Computed values

## amorphous InGaZnO4, O atom (bonded to 2 In and 1 Ga; 2.87 Å from the defect) at an O vacancy holding one H (charge +1; as H on metal; the missing O was bonded to 2 In and 1 Ga; nearest metals Ga at 1.9 Å, In at 2.1 Å, In at 2.7 Å, In at 3.5 Å and In at 3.6 Å)
r2SCAN meta-GGA results
remark: such values missed their lab check; a learned potential made the glass
oxygen-17 quadrupolar coupling C_Q: 5.44 MHz
asymmetry parameter η of the electric field gradient tensor: 0.48